Relaxed structures from a DFT study of interstitial O at the Ga core of the Frank partial of vacancy type in GaAs (F-43m)

They can include metastable forms and reference structures, such as a clean host or a free molecule. Learned potentials proposed many of the starting structures, and made any amorphous part.

The defect in the dipole's cell (As308Ga308O, charge -2), relaxed in r2SCAN:
617
Lattice="21.3215 -21.2769 -1.8854 20.0624 21.2769 1.9412 0 0 16.0337" pbc="T T T"
Ga 26.303 -11.039 0.044
Ga 28.552 -7.609 0.041
Ga 7.865 -6.637 0.026
As 7.91 -4.172 0.024
As 35.278 -3.713 0.044
Ga 10.275 -3.613 -0.042
Ga 3.359 -2.961 0.013
Ga 37.64 -2.841 0.041
Ga 26.398 -1.203 0.005
As 3.498 -0.477 0.028
As 19.114 -18.334 0.054
Ga 21.502 -17.577 0.071
As 21.592 -15.113 0.058
Ga 23.953 -14.341 0.058
Ga 16.967 -14.081 0.051
As 23.981 -11.874 0.055
As 17.016 -11.619 0.055
Ga 19.363 -10.937 0.06
Ga 12.432 -10.399 0.052
As 26.301 -8.576 0.058
As 19.391 -8.488 0.066
As 12.447 -7.949 0.072
Ga 21.716 -7.746 0.067
Ga 14.814 -7.387 0.052
As 33.059 -7.408 0.064
Ga 35.271 -6.239 0.057
As 21.726 -5.299 0.081
As 28.521 -5.192 0.076
As 14.843 -4.959 0.06
Ga 24.033 -4.533 0.082
Ga 17.185 -4.324 0.076
Ga 30.559 -3.867 0.095
As 24.128 -2.097 0.107
As 17.224 -1.906 0.105
Ga 19.533 -1.168 0.095
Ga 12.676 -0.598 0.094
Ga 14.944 2.114 0.221
As 12.589 1.738 0.861
Ga 31.972 1.099 1.834
Ga 9.481 7.579 1.818
As 32.195 3.563 1.904
As 7.373 6.179 1.941
As 14.086 7.655 1.918
As 9.543 10.043 1.899
As 16.308 11.029 1.944
Ga 11.682 11.368 1.937
As 18.639 14.325 1.943
As 21.05 17.562 1.939
Ga 27.472 -14.299 2.039
As 13.551 -11.326 2.047
Ga 29.69 -10.613 2.038
As 8.958 -7.575 2.033
Ga 11.306 -6.967 2.047
As 4.498 -3.848 2.018
Ga 6.885 -3.179 2.038
Ga 34.055 -2.896 2.042
As 7.149 -0.682 2.034
As 34.103 -0.261 1.979
Ga 4.812 0.305 2.017
Ga 38.964 0.462 2.016
Ga 25.29 1.952 2.027
As 4.976 2.808 1.996
Ga 7.389 3.604 2.007
Ga 34.58 4.075 1.96
As 25.299 4.359 2.009
Ga 27.642 4.933 1.97
Ga 20.819 5.303 2.031
As 34.672 6.552 1.975
As 27.724 7.364 1.967
As 20.844 7.742 1.993
Ga 30.102 7.873 1.959
Ga 23.157 8.478 1.986
Ga 16.326 8.585 1.967
As 30.126 10.323 1.967
As 23.188 10.92 1.971
Ga 25.528 11.6 1.969
Ga 18.61 11.867 1.958
As 25.564 14.046 1.962
Ga 20.979 15.103 1.952
As 22.684 -18.409 2.079
Ga 17.952 -17.479 2.057
As 25.128 -15.156 2.064
As 18.075 -15 2.056
Ga 20.438 -14.273 2.064
As 20.491 -11.808 2.063
As 27.486 -11.79 2.053
Ga 22.83 -11.045 2.063
Ga 15.905 -10.709 2.059
As 22.852 -8.585 2.07
As 15.925 -8.261 2.067
As 29.764 -8.144 2.07
Ga 25.165 -7.77 2.072
Ga 18.272 -7.617 2.069
Ga 31.866 -6.729 2.073
As 25.166 -5.314 2.094
As 18.292 -5.182 2.08
As 11.323 -4.491 2.055
Ga 20.604 -4.451 2.079
Ga 27.451 -4.443 2.119
As 31.855 -4.172 2.138
Ga 13.728 -4.113 2.065
As 20.671 -2.014 2.082
As 27.641 -1.993 2.133
As 13.694 -1.721 2.076
Ga 22.973 -1.244 2.09
Ga 16.065 -1.071 2.097
As 22.98 1.182 2.052
As 16.246 1.319 2.103
Ga 18.512 2.095 2.075
As 18.532 4.525 2.053
Ga 13.975 5.257 2.129
As 11.556 4.753 2.515
As 12.739 1.492 3.384
Ga 29.543 -1.276 3.489
As 10.855 6.879 3.688
As 30.621 0.781 3.841
Ga 31.128 4.502 3.948
Ga 12.903 8.269 3.909
As 12.908 10.702 3.92
As 15.156 14.254 3.937
Ga 17.471 15.132 3.946
As 17.515 17.603 3.927
Ga 19.88 18.4 3.937
As 19.973 20.876 3.923
Ga 12.437 -10.388 4.038
As 12.448 -7.937 4.03
As 33.1 -7.495 4.022
Ga 7.864 -6.648 4.042
Ga 35.284 -6.261 4.05
As 35.311 -3.73 4.019
Ga 3.354 -2.964 4.014
Ga 37.659 -2.842 4.04
As 3.493 -0.481 3.988
As 37.727 -0.343 4.016
Ga 1.163 0.395 3.975
Ga 35.388 0.541 3.987
As 26.369 1.129 4.038
Ga 15.024 2.122 4.034
As 8.558 2.606 4.039
As 35.632 3.072 3.976
Ga 3.757 3.642 3.982
As 28.729 4.157 4
As 21.913 4.452 4.04
Ga 24.22 5.189 4.034
As 31.213 6.955 3.964
Ga 33.581 7.495 3.983
As 24.271 7.618 3.989
As 17.431 7.782 3.992
Ga 26.611 8.268 3.962
Ga 19.726 8.586 3.996
As 26.643 10.701 3.965
As 19.745 11.034 3.97
Ga 29.016 11.248 3.971
Ga 15.138 11.773 3.951
Ga 22.07 11.793 3.972
As 22.118 14.248 3.96
Ga 24.47 14.961 3.967
As 19.115 -18.339 4.067
Ga 21.504 -17.583 4.083
As 21.591 -15.118 4.072
Ga 23.953 -14.347 4.071
Ga 16.957 -14.094 4.057
As 23.976 -11.877 4.07
As 17.009 -11.632 4.06
Ga 26.295 -11.039 4.06
Ga 19.355 -10.946 4.067
As 26.3 -8.573 4.081
As 19.381 -8.497 4.072
Ga 21.704 -7.757 4.074
Ga 28.537 -7.565 4.078
Ga 14.812 -7.368 4.078
As 21.702 -5.312 4.082
As 14.835 -4.933 4.093
Ga 23.998 -4.54 4.089
Ga 17.184 -4.322 4.086
As 7.904 -4.187 4.052
As 24.047 -2.107 4.106
As 17.236 -1.904 4.08
Ga 26.311 -1.261 4.128
Ga 19.548 -1.165 4.081
Ga 12.689 -0.792 4.133
Ga 8.236 0.101 4.14
As 19.558 1.266 4.104
Ga 21.858 2.018 4.064
As 15.156 4.516 4.096
Ga 17.418 5.348 4.053
As 28.53 -5.154 4.155
Ga 10.27 -3.652 4.159
Ga 11.039 3.103 4.244
Ga 30.707 -4.036 4.316
Ga 28.573 1.873 4.747
As 10.339 -1.242 4.804
O 30.21 -2.289 4.856
Ga 9.563 7.332 5.804
Ga 31.989 0.95 5.922
As 32.18 3.469 5.936
As 7.355 6.138 5.907
As 9.605 9.881 5.852
Ga 11.697 11.293 5.912
As 21.044 17.557 5.946
Ga 29.726 -10.684 5.983
As 29.78 -8.215 6.048
As 8.973 -7.581 6.046
As 4.469 -3.86 6.026
Ga 6.836 -3.176 6.043
Ga 34.143 -2.976 6.045
As 34.145 -0.327 5.974
Ga 4.669 0.327 6.014
Ga 38.971 0.455 6.029
As 4.956 2.811 5.987
Ga 7.381 3.593 6.014
Ga 34.551 4.053 5.976
As 25.34 4.337 6.02
Ga 27.67 5.058 6.008
Ga 20.801 5.291 6.045
As 34.661 6.533 5.989
As 13.994 7.535 5.953
As 27.71 7.455 5.99
As 20.853 7.734 5.995
Ga 30.105 7.888 5.972
Ga 16.244 8.521 5.99
Ga 23.164 8.478 5.992
As 30.132 10.338 5.978
As 23.187 10.919 5.976
As 16.284 10.985 5.966
Ga 25.531 11.582 5.975
Ga 18.589 11.846 5.972
As 25.564 14.032 5.972
As 18.629 14.309 5.956
Ga 20.969 15.095 5.96
As 22.695 -18.408 6.094
Ga 17.941 -17.487 6.064
As 25.145 -15.158 6.075
As 18.063 -15.009 6.064
Ga 20.425 -14.28 6.072
Ga 27.507 -14.325 6.055
As 20.478 -11.817 6.072
As 27.497 -11.815 6.053
As 13.537 -11.315 6.054
Ga 22.815 -11.056 6.073
Ga 15.899 -10.728 6.065
As 22.828 -8.6 6.08
As 15.923 -8.285 6.07
Ga 25.134 -7.786 6.082
Ga 18.266 -7.627 6.079
Ga 11.356 -7.091 6.062
Ga 31.969 -6.963 6.079
As 25.098 -5.344 6.099
As 18.285 -5.192 6.088
As 11.406 -4.668 6.074
Ga 20.597 -4.459 6.091
Ga 27.332 -4.413 6.141
Ga 13.738 -4.009 6.1
As 20.638 -2.025 6.1
As 13.841 -1.567 6.142
Ga 22.946 -1.26 6.124
Ga 16.187 -1.03 6.098
As 6.915 -0.659 6.069
As 22.942 1.168 6.069
As 16.047 1.373 6.138
Ga 25.228 1.906 6.054
Ga 18.378 2.11 6.09
As 18.502 4.537 6.076
Ga 13.883 5.086 6.085
As 32.118 -4.509 6.178
As 27.419 -1.988 6.191
As 12.101 3.445 6.386
Ga 29.801 -1.879 6.806
Ga 28.648 1.758 7.219
As 10.363 -1.188 7.339
As 30.551 0.328 7.784
Ga 31.126 4.488 7.938
As 10.71 6.888 7.863
Ga 12.817 8.228 7.943
As 12.877 10.684 7.944
As 15.149 14.256 7.948
As 17.515 17.609 7.941
As 19.999 20.88 7.937
Ga 7.864 -6.635 8.042
As 7.911 -4.17 8.04
Ga 30.589 -3.828 7.985
Ga 10.276 -3.612 7.975
Ga 3.358 -2.961 8.032
As 3.498 -0.477 8.046
As 37.718 -0.349 8.03
Ga 8.294 0.211 7.969
Ga 1.167 0.395 8.016
Ga 35.368 0.517 7.994
As 26.415 1.153 8.042
As 8.596 2.819 8.03
As 35.624 3.05 7.978
Ga 3.778 3.64 7.995
As 28.748 4.072 7.964
As 21.916 4.45 8.044
Ga 24.22 5.189 8.006
As 31.209 6.942 7.969
Ga 33.571 7.498 7.989
As 24.266 7.619 8
As 17.442 7.78 7.989
Ga 26.605 8.274 8.007
Ga 19.735 8.582 7.991
As 26.637 10.705 7.991
As 19.747 11.03 7.976
Ga 29.01 11.245 7.985
Ga 15.105 11.771 7.959
Ga 22.071 11.789 7.978
As 22.11 14.242 7.967
Ga 24.459 14.953 7.971
Ga 17.466 15.139 7.955
Ga 19.884 18.404 7.95
As 19.11 -18.339 8.072
Ga 21.499 -17.581 8.088
As 21.588 -15.118 8.075
Ga 23.951 -14.346 8.076
Ga 16.942 -14.108 8.067
As 23.978 -11.88 8.072
As 16.999 -11.642 8.072
Ga 19.347 -10.953 8.077
Ga 26.302 -11.043 8.062
Ga 12.429 -10.404 8.07
As 26.3 -8.583 8.073
As 19.375 -8.503 8.084
As 12.445 -7.952 8.09
Ga 21.697 -7.759 8.086
Ga 28.544 -7.591 8.06
As 33.116 -7.516 8.115
Ga 14.811 -7.39 8.069
Ga 35.29 -6.265 8.074
As 21.695 -5.313 8.099
As 28.534 -5.181 8.095
As 14.842 -4.961 8.077
Ga 23.989 -4.531 8.11
Ga 17.184 -4.325 8.094
As 35.32 -3.735 8.075
Ga 37.662 -2.846 8.066
As 17.224 -1.907 8.12
Ga 19.533 -1.17 8.113
Ga 12.68 -0.599 8.111
As 19.558 1.26 8.066
Ga 21.856 2.016 8.07
Ga 10.674 4.393 8.128
As 15.104 4.523 8.125
Ga 17.377 5.348 8.086
As 24.043 -2.097 8.15
Ga 26.304 -1.224 8.175
Ga 14.943 2.119 8.237
As 12.589 1.737 8.882
Ga 31.855 0.919 9.845
Ga 9.486 7.559 9.837
As 32.143 3.43 9.926
As 14.082 7.657 9.947
As 9.547 10.016 9.917
Ga 29.694 -10.616 10.049
As 8.958 -7.573 10.049
As 31.859 -4.211 10.042
As 4.498 -3.847 10.036
Ga 34.049 -2.923 10.043
As 34.08 -0.303 9.99
Ga 4.812 0.304 10.034
Ga 38.957 0.457 10.034
Ga 25.297 1.96 10.043
As 4.977 2.806 10.014
Ga 7.391 3.599 10.024
Ga 34.527 4.017 9.975
As 25.298 4.365 10.029
Ga 27.65 4.911 9.983
Ga 20.817 5.303 10.047
As 7.374 6.171 9.96
As 34.644 6.508 9.991
As 27.725 7.348 9.983
As 20.84 7.742 10.009
Ga 30.101 7.862 9.978
Ga 23.154 8.479 10.001
Ga 16.323 8.583 9.985
As 30.124 10.315 9.986
As 23.186 10.921 9.986
As 16.306 11.028 9.965
Ga 11.709 11.29 9.975
Ga 25.525 11.603 9.985
Ga 18.608 11.867 9.975
As 25.562 14.049 9.978
As 18.638 14.324 9.962
Ga 20.978 15.103 9.97
As 21.05 17.561 9.96
As 22.684 -18.41 10.096
Ga 17.941 -17.488 10.071
As 25.128 -15.158 10.081
As 18.066 -15.01 10.071
Ga 20.43 -14.279 10.08
Ga 27.473 -14.299 10.056
As 20.483 -11.816 10.079
As 27.488 -11.793 10.069
As 13.545 -11.339 10.062
Ga 22.822 -11.052 10.078
Ga 15.898 -10.719 10.075
As 22.842 -8.594 10.085
As 15.919 -8.27 10.085
As 29.77 -8.153 10.072
Ga 25.152 -7.774 10.08
Ga 18.265 -7.624 10.088
Ga 11.306 -6.966 10.063
Ga 31.874 -6.734 10.051
As 25.144 -5.326 10.096
As 18.283 -5.188 10.101
As 11.323 -4.49 10.072
Ga 20.594 -4.455 10.104
Ga 27.401 -4.396 10.104
Ga 13.729 -4.114 10.083
Ga 6.885 -3.178 10.055
As 20.64 -2.018 10.119
As 27.621 -1.974 10.142
As 13.696 -1.722 10.093
Ga 22.933 -1.248 10.134
Ga 16.067 -1.07 10.114
As 7.149 -0.682 10.051
As 22.984 1.181 10.075
As 16.246 1.322 10.119
Ga 18.513 2.095 10.092
As 18.53 4.525 10.07
Ga 13.975 5.258 10.15
As 11.559 4.747 10.532
As 12.739 1.491 11.404
Ga 29.566 -1.68 11.726
As 10.856 6.872 11.714
As 30.526 0.52 11.901
As 19.97 20.875 11.942
As 12.448 -7.938 12.046
Ga 3.355 -2.964 12.033
As 3.493 -0.482 12.006
As 37.713 -0.347 12.033
Ga 1.162 0.394 11.992
Ga 35.366 0.527 11.992
As 35.619 3.055 11.988
Ga 3.758 3.641 11.998
As 28.727 4.11 12.011
Ga 31.119 4.458 11.951
Ga 24.217 5.194 12.05
As 31.208 6.922 11.976
Ga 33.57 7.478 11.995
As 24.269 7.622 12.005
As 17.429 7.783 12.011
Ga 12.903 8.259 11.95
Ga 26.61 8.268 11.97
Ga 19.724 8.586 12.013
As 12.914 10.689 11.979
As 26.642 10.702 11.978
As 19.743 11.035 11.988
Ga 29.014 11.25 11.984
Ga 15.14 11.77 11.977
Ga 22.069 11.794 11.988
As 22.117 14.248 11.978
As 15.159 14.251 11.968
Ga 24.469 14.963 11.984
Ga 17.473 15.13 11.969
As 17.518 17.6 11.958
Ga 19.881 18.399 11.961
As 19.114 -18.339 12.08
Ga 21.503 -17.584 12.098
As 21.59 -15.119 12.087
Ga 23.951 -14.348 12.087
Ga 16.95 -14.102 12.073
As 23.973 -11.879 12.084
As 17.005 -11.638 12.076
Ga 26.291 -11.041 12.073
Ga 19.353 -10.949 12.084
Ga 12.436 -10.389 12.051
As 26.295 -8.578 12.085
As 19.381 -8.499 12.09
Ga 21.705 -7.758 12.091
Ga 28.53 -7.576 12.072
Ga 14.812 -7.369 12.095
As 33.066 -7.427 12.058
Ga 7.864 -6.647 12.058
Ga 35.273 -6.247 12.071
As 21.706 -5.314 12.103
As 28.517 -5.178 12.106
As 14.834 -4.935 12.112
Ga 24.005 -4.542 12.1
Ga 17.183 -4.322 12.107
As 7.904 -4.187 12.069
Ga 30.556 -3.834 12.093
As 35.279 -3.724 12.05
Ga 37.638 -2.844 12.061
As 24.048 -2.11 12.141
As 17.227 -1.904 12.105
Ga 26.313 -1.265 12.062
Ga 19.535 -1.163 12.113
Ga 12.689 -0.794 12.15
As 26.364 1.125 12.062
As 19.557 1.268 12.123
Ga 21.859 2.02 12.079
Ga 15.024 2.123 12.052
As 8.559 2.605 12.058
As 15.155 4.517 12.118
As 21.911 4.454 12.058
Ga 17.417 5.348 12.071
Ga 10.27 -3.652 12.176
Ga 8.236 0.102 12.158
Ga 11.04 3.102 12.264
Ga 28.594 1.809 12.735
As 10.338 -1.241 12.822
Ga 9.56 7.345 13.823
Ga 31.953 0.897 13.897
As 32.162 3.431 13.949
As 7.355 6.142 13.926
As 9.607 9.899 13.872
Ga 11.681 11.345 13.948
Ga 29.727 -10.66 13.997
As 4.471 -3.861 14.043
As 34.14 -0.314 14.004
Ga 4.669 0.327 14.03
Ga 38.967 0.456 14.041
As 4.957 2.812 14.004
Ga 7.381 3.596 14.032
Ga 34.536 4.036 13.988
As 25.34 4.342 14.035
Ga 27.67 5.059 14
As 34.653 6.52 14.002
As 13.998 7.532 13.988
As 27.71 7.456 13.994
As 20.853 7.736 14.012
Ga 30.105 7.889 13.974
Ga 16.246 8.521 14.012
Ga 23.164 8.481 14.008
As 30.132 10.338 13.988
As 23.188 10.92 13.993
As 16.286 10.986 13.991
Ga 25.531 11.582 13.989
Ga 18.591 11.846 13.993
As 25.564 14.032 13.988
As 18.63 14.309 13.978
Ga 20.97 15.095 13.98
As 21.045 17.557 13.968
As 22.695 -18.406 14.109
Ga 17.951 -17.478 14.078
As 25.145 -15.154 14.091
As 18.07 -14.999 14.08
Ga 20.432 -14.272 14.087
Ga 27.507 -14.317 14.071
As 20.487 -11.807 14.088
As 27.499 -11.804 14.067
As 13.543 -11.306 14.069
Ga 22.825 -11.043 14.088
Ga 15.905 -10.722 14.08
As 22.848 -8.583 14.094
As 15.928 -8.28 14.087
As 29.783 -8.178 14.053
Ga 25.159 -7.763 14.09
As 8.973 -7.581 14.062
Ga 18.272 -7.622 14.096
Ga 11.356 -7.092 14.078
Ga 31.895 -6.765 14.069
As 25.154 -5.31 14.104
As 18.293 -5.188 14.107
As 11.405 -4.669 14.091
Ga 20.608 -4.457 14.11
Ga 27.41 -4.377 14.109
As 31.894 -4.244 14.096
Ga 13.737 -4.01 14.117
Ga 6.837 -3.176 14.06
Ga 34.079 -2.933 14.057
As 20.646 -2.022 14.127
As 27.707 -1.947 14.082
Ga 22.956 -1.257 14.141
Ga 16.181 -1.03 14.119
As 6.915 -0.659 14.086
As 22.941 1.171 14.088
Ga 25.223 1.913 14.059
Ga 18.376 2.113 14.107
As 18.502 4.538 14.094
Ga 13.884 5.084 14.112
Ga 20.8 5.294 14.061
As 13.837 -1.569 14.162
As 16.046 1.372 14.155
As 12.095 3.451 14.41
Ga 28.626 1.839 15.209
As 10.359 -1.189 15.356
Ga 29.637 -1.685 15.718
As 30.578 0.523 15.911
Ga 31.132 4.52 15.931
As 10.707 6.904 15.882
As 37.721 -0.344 16.046
Ga 8.293 0.214 15.986
Ga 1.167 0.397 16.031
Ga 35.383 0.541 16.016
As 8.596 2.825 16.049
As 35.633 3.068 15.994
Ga 3.779 3.643 16.011
As 28.749 4.126 15.98
Ga 24.221 5.191 16.021
As 31.214 6.967 15.976
Ga 33.579 7.509 16.001
As 24.267 7.62 16.016
As 17.447 7.779 16.008
Ga 12.811 8.251 15.963
Ga 26.606 8.274 16.016
Ga 19.738 8.582 16.009
As 12.869 10.713 15.966
As 26.638 10.704 16.004
As 19.752 11.029 15.994
Ga 29.011 11.245 15.998
Ga 15.104 11.783 15.978
Ga 22.074 11.789 15.996
As 22.113 14.242 15.985
As 15.139 14.268 15.97
Ga 24.462 14.951 15.988
Ga 17.46 15.14 15.974
As 17.505 17.61 15.958
Ga 19.878 18.406 15.967
As 19.996 20.881 15.952
As 26.427 1.173 16.051
As 19.556 1.262 16.082
Ga 21.851 2.021 16.084
Ga 10.666 4.411 16.145
As 15.108 4.516 16.144
As 21.916 4.454 16.06
Ga 17.379 5.348 16.105
